At the DFT-r2SCAN level, Pd4BiAs in P21/m shows a density of states at the Fermi level with spin-orbit coupling of 0.45 per eV per atom. According to DFT-r2SCAN, In3Sn in I4/mmm has a density of states at the Fermi level with spin-orbit coupling of 0.45 per eV per atom. According to DFT-r2SCAN, HfMoAs4 in Cm has a density of states at the Fermi level with spin-orbit coupling of 0.02 per eV per atom. According to DFT-r2SCAN, Ba2Pt8Ge in Amm2 has a density of states at the Fermi level with spin-orbit coupling of 0.48 per eV per atom. At the DFT-r2SCAN level, Hf3RhAu2Al3 in P-62m shows a density of states at the Fermi level with spin-orbit coupling of 0.41 per eV per atom. At the r2SCAN+rVV10 level, ScTe in P-6m2 shows a density of states at the Fermi level with spin-orbit coupling of 0.32 per eV per atom. At the DFT-r2SCAN level, SrPtF5 in C2/c shows a density of states at the Fermi level with spin-orbit coupling of 0.13 per eV per atom. According to DFT-r2SCAN, CuAuAl in I4mm has a density of states at the Fermi level with spin-orbit coupling of 0.25 per eV per atom. At the DFT-r2SCAN level, Ca4RuSn in C2/c shows a density of states at the Fermi level with spin-orbit coupling of 0.51 per eV per atom. At the r2SCAN+U level, CoRh2IrO8 in P2/m shows a density of states at the Fermi level with spin-orbit coupling of 0.43 per eV per atom. At the DFT-r2SCAN level, Pd6AuZn3 in P21/m shows a density of states at the Fermi level with spin-orbit coupling of 0.29 per eV per atom. At the DFT-r2SCAN level, PdGa2Sn in P21/m shows a density of states at the Fermi level with spin-orbit coupling of 0.35 per eV per atom. At the DFT-r2SCAN level, Pd12CuSn3 in P4/mmm shows a density of states at the Fermi level with spin-orbit coupling of 0.75 per eV per atom. According to DFT-r2SCAN, tungsten diboride in R-3m has a density of states at the Fermi level with spin-orbit coupling of 0.10 per eV per atom and an E_coh with spin-orbit coupling of 7.00 eV/atom. At the DFT-r2SCAN level, ScCoIrAl in F-43m shows a density of states at the Fermi level with spin-orbit coupling of 0.12 per eV per atom and an E_coh with spin-orbit coupling of 5.42 eV/atom. According to DFT-r2SCAN, MgAu7Ga2Bi2 in C2/m has a density of states at the Fermi level with spin-orbit coupling of 0.37 per eV per atom. At the DFT-r2SCAN level, HfCrSb4 in Cm shows a density of states at the Fermi level with spin-orbit coupling of 0.47 per eV per atom. At the r2SCAN+rVV10 level, RuMo2Te4 in P-1 shows a density of states at the Fermi level with spin-orbit coupling of 0.02 per eV per atom. According to DFT-r2SCAN, Hf4NiGa in I422 has a density of states at the Fermi level with spin-orbit coupling of 1.00 per eV per atom. According to DFT-r2SCAN, Y6Co2Ir in C2/m has a density of states at the Fermi level with spin-orbit coupling of 0.63 per eV per atom and an E_coh with spin-orbit coupling of 4.71 eV/atom. At the r2SCAN+rVV10 level, RbAgSnTe3 in P21/m shows a density of states at the Fermi level with spin-orbit coupling of 0.10 per eV per atom. At the DFT-r2SCAN level, Ce2PaO6 in Immm shows a density of states at the Fermi level with spin-orbit coupling of 0.77 per eV per atom. At the r2SCAN+rVV10 level, La4Ir2I3 in P-3m1 shows a density of states at the Fermi level with spin-orbit coupling of 0.56 per eV per atom. According to DFT-r2SCAN, Y4InSnC2 in P-6m2 has a density of states at the Fermi level with spin-orbit coupling of 0.29 per eV per atom.